Calculated properties

crystal, space group, case, theory, remark, result
added argon atom in amorphous Ti35Al15N50, -, "in one cell, at the highest saddle of the easiest endless path, with nearby atoms Ti 2.20, Al 2.32, Ti 2.33, N 2.41 Å away, without zero-point energy", DFT-r2SCAN, not checked against measurements; for H in metallic glasses such barriers are mostly above the measured ones; a learned potential made the glass, "activation energy of permeation (per atom, from Ar gas) 7.76 eV"
SiO2, P3121, "cleavage on the (10-10) plane, α-quartz structure, a corrugated cut whose sides interlock by 1.15 Å, with O outermost on both sides", r2SCAN+rVV10 on r2SCAN geometries, "not checked against measurements; the slab may have begun to change phase, so it may depend on the thickness; may depend on the slab's thickness", "relaxed work of separation (both faces together, in the 1×1 cell) 3.47 J/m²"
monoclinic ZrO2, -, "Al–N complex (AlZr–NO), charge +1, spin 1/2, on the O site with 3 Zr at a mean 2.09 Å, about C1 symmetry, nucleus: N with 1 O at 1.39 Å, 1 Al at 1.93 Å and 1 Zr at 2.24 Å, part of the defect and with the most spin", DFT-HSE06, this charge is never the stable one, isotropic ¹⁴N hyperfine coupling a 32.0 MHz; axial ¹⁴N hyperfine coupling b (A∥ = a + 2b) 41.3 MHz; quadrupole coupling eQVzz/h of ¹⁴N -6.50 MHz; field-gradient asymmetry η 0.64; net spin on the atom (in its Voronoi cell) 0.793 electrons; net s spin on the atom (in its PAW sphere) 0.021 electrons
gaseous CoCp(N2), -, name: (cyclopentadienyl)(dinitrogen)cobalt, binary-encounter-Bethe (BEB) theory on G0W0 levels//ωB97X-D3(BJ), not checked against measurements, total electron-impact ionization cross section at 8 eV 0.157 Å²; total electron-impact ionization cross section at 10 eV 0.901 Å²; total electron-impact ionization cross section at 12 eV 1.79 Å²; total electron-impact ionization cross section at 15 eV 3.56 Å²; total electron-impact ionization cross section at 20 eV 7.08 Å²; total electron-impact ionization cross section at 30 eV 12.7 Å²